CdZrN2 (space group R-3m) / PBEsol / electron band mass: 0.86 m0
cubic ZnIn2S4 (space group Fd-3m) / revPBE / electron band mass: 0.11 m0
Ga2AlPAs2 (space group I-4m2) / PW91 / electron band mass: 0.09 m0
BaSrZr2O6 (space group Amm2) / AM05 / electron band mass: 0.53 m0
In2GaAl3Sb2As4 (space group Cm) / LDA / electron band mass: 0.03 m0
ordered In0.625Ga0.125Al0.25P0.75Sb0.25 (space group Fmm2) / PBEsol / electron band mass: 0.06 m0
In3Ga3As2P4 (space group Cm) / PBE / electron band mass: 0.05 m0
ordered Sc0.8Al0.1In0.1N (space group P4/m) / PBEsol (remark: doubtful) / electron band mass: 0.35 m0
ordered Sn2.5Ge0.5N4 (space group Pm) / PBE / electron band mass: 0.11 m0
InS (space group P6_3/mmc) / PBE+D3(BJ) / electron band mass: 0.14 m0; vs measured: InS (orthorhombic, Pnnm): electron mass 0.4 m_e
In2ScGa3N6 (space group Cm) / LDA / electron band mass: 0.17 m0
GaAl5PSb3As2 (space group Pm) / vdW-DF-C09 / electron band mass: 0.09 m0